First-principles data

YCu4Ga8 in I4/mmm
functional: DFT (r2SCAN)
formation energy per atom: -0.22 eV atom⁻¹

Sr2PdGaN in P21/m
functional: DFT (r2SCAN)
formation energy per atom: -0.71 eV atom⁻¹